Computed values

DFT-LDA predicts that a (010)-oriented In2Ga3P4As surface (space group Cm) (8.0 Å thick film) has an ionization energy of 5.39 eV.
GGA-PBEsol gives the (11-20) surface of HgAsP (space group R3m) (10.2 Å film) an ionization energy of 4.67 eV.
HSE06 hybrid DFT gives the (11-20) surface of LaYCu2O4 (space group P-3m1) (3.7 Å film) an ionization energy of 5.29 eV.
r2SCAN meta-GGA predicts that the (11-20) surface of YbCuSb (space group P63mc) (6.7 Å film) (remark: 4f levels left out) has an ionization energy of 3.83 eV.
GGA-PBEsol predicts that a (100)-oriented Sr2In2O5 surface (space group C2/m) (9.6 Å thick film) has an ionization energy of 4.13 eV.
r2SCAN meta-GGA gives a (001)-oriented surface of potassium hexafluoroantimonate(V) (space group Fm-3m) (9.0 Å thick film) an ionization energy of 10.27 eV.
HSE06 hybrid DFT predicts that a (11-20)-oriented LiSrP surface (space group P-6m2) (6.4 Å thick film) has an ionization energy of 3.44 eV.
r2SCAN meta-GGA gives a sheet of platinum(IV) sulfide an ionization energy of 6.64 eV.
DFT-LDA gives a (11-20)-oriented Ca3SeC3 surface (space group P-6m2) (4.0 Å thick film) an ionization energy of 3.30 eV.
GGA-PBEsol gives a (001)-oriented KNaRu2O6 surface (space group C2/c) (3.4 Å thick film) (remark: not the ground state; doubtful: the cells may be in different spin or electronic states, so their differences needn't come from the stated change) an ionization energy of 4.08 eV.
DFT-LDA gives a (311)-oriented silicon surface (slab thickness 9.8 Å, H-passivated) an ionization energy of 5.09 eV.
HSE06 hybrid DFT predicts that a (11-20)-oriented In4NP3 surface (space group P3m1) (6.0 Å thick film) has an ionization energy of 5.76 eV.
HSE06 hybrid DFT gives a (11-20)-oriented Cd3STe2 surface (space group P3m1) (11.1 Å thick film) an ionization energy of 5.88 eV.
HSE06 hybrid DFT gives the (100) surface of Cs2IrClBr5 (space group I4mm) (14.7 Å film) an ionization energy of 6.89 eV.
HSE06 hybrid DFT gives the (001) surface of Ca5Se4Te (space group I4/m) (9.0 Å film) an ionization energy of 5.24 eV.
HSEsol predicts that the (010) surface of Sr2HgAsSb (space group Cmc21) (16.7 Å film) has an ionization energy of 2.88 eV.
EV93 predicts that a (001)-oriented NiTi2O5 surface (space group Cmcm) (4.9 Å thick film) has an ionization energy of 4.29 eV.
HSE06 hybrid DFT predicts that the (100) surface of AlB2N2P (space group I-4m2) (5.9 Å film) (remark: doubtful: the cells may differ in a second way, such as a distortion that only some of them made, so their differences needn't come from the stated change) has an ionization energy of 5.22 eV.
HSE06 hybrid DFT gives the (100) surface of Li3ClI2 (space group Imm2) (8.6 Å film) an ionization energy of 7.23 eV.
TASK predicts that a sheet of SnTeS4 (space group Pmn2_1) (thickness of 4 layers) has an ionization energy of 6.08 eV.
r2SCAN meta-GGA gives the (100) surface of CaPdBN (space group P4/nmm) (9.3 Å film) an ionization energy of 3.09 eV.
DFT-LDA gives the (010) surface of Y2ScIn3Se6 (space group C2/m) (12.0 Å film) an ionization energy of 4.17 eV.
DFT-LDA predicts that a (110)-oriented CaYAuGe surface (space group F-43m) (5.0 Å thick film) has an ionization energy of 3.07 eV.
DFT-LDA predicts that a (11-20)-oriented Y3ScC2Se2 surface (space group P3m1) (9.1 Å thick film) has an ionization energy of 4.14 eV.
DFT-LDA gives a neutral titanium vacancy in a sheet of ZrTi2SnSe8 (supercell of 24 atoms) an ionization energy of 6.02 eV.
HSE06 hybrid DFT gives the (100) surface of Zn6S5Se (space group C2) (11.5 Å film) an ionization energy of 6.61 eV.
GGA-PBEsol gives a (100)-oriented BeCu2Br4 surface (space group I-42m) (5.6 Å thick film) an ionization energy of 5.65 eV.
LAK gives the (001) surface of Pb3SeTe2 (space group Immm) (13.4 Å film) an ionization energy of 4.82 eV.
HSE06 hybrid DFT predicts that the (010) surface of SrMg3SnN4 (space group Cm) (3.4 Å film) has an ionization energy of 3.98 eV.
HISS predicts that the (11-20) surface of TlCrVI6 (space group P312) (7.1 Å film) has an ionization energy of 6.59 eV.
TASK predicts that a (010)-oriented HgGeSe surface (space group P2_1/m) (9.9 Å thick film) has an ionization energy of 4.52 eV.
r2SCAN meta-GGA gives a (100)-oriented Rb5Cl4I surface (space group C2/m) (6.8 Å thick film) an ionization energy of 5.19 eV.